Computed values

crystal & system & theory & remark & result \\
\hline
amorphous InGaZnO$_{4}$ with 6.9 OH/nm² & band of the skeletal bend at C bonded to three C and N (mixed with the rock of CH3 bonded to C; the highest in wavenumber of 3 such; one mode per cell) at the reacting site before the step O-H* + O-SiH2(NHtBu)* → (O)2SiH2* + tBuNH2 (earlier: SiH2(NHtBu)2 binds at O-H and loses NHtBu as tBuNH2), supercell cross-section 1.2 nm² & PBEsol & such values missed their lab check in r2SCAN+rVV10; one small patch, and a learned potential made the glass & harmonic normal-mode frequency 437 cm⁻¹ \\
hydroxylated (101) face of α-cristobalite SiO$_{2}$ with 4.9 OH nm⁻² present as single silanols & band of the O-H stretch of hydrogen-bonded OH bonded to Si (one mode per cell) at the reacting site before the step O-Hf(C5H5)2Cl* + H2O → O-Hf(C5H5)2(OH)* + HCl (earlier: HfCp2Cl2 binds at O-H and loses Cl as HCl), supercell cross-section 1.6 nm² & r2SCAN+rVV10 & such values missed their lab check in r2SCAN+rVV10 & harmonic normal-mode frequency 3558 cm⁻¹; harmonic wavenumber after deuteration (H → D) 2592 cm⁻¹ \\
(10$\bar{1}$0) face of AlN whose topmost Al atoms each carry one OH and whose topmost N atoms each carry one H & band of the bend of NH bonded to three Al (the lower in wavenumber of 2 such; 3 modes per cell) at the reacting site before the step O-H* + MoO2Cl2 → O-MoO2Cl* + HCl, supercell cross-section 0.9 nm² & PBEsol & - & mean harmonic wavenumber weighted by IR intensity 932 cm⁻¹ \\
Ru(0001), with a quarter layer of O in hcp hollows (2×2) & band of the skeletal bend at CH bonded to two C and Ru (mixed with the antisymmetric Ru-C stretch of CH bonded to two C and Ru; 4 modes per cell) at the reacting site after the step RuCp2 → Ru(C5H5)* + C5H5*, 1.0 nm² cell & r2SCAN+rVV10 & such values missed their lab check in r2SCAN+rVV10; the product may have lower forms & mean harmonic wavenumber weighted by IR intensity 599 cm⁻¹; harmonic wavenumber after deuteration (H → D) 525 cm⁻¹ \\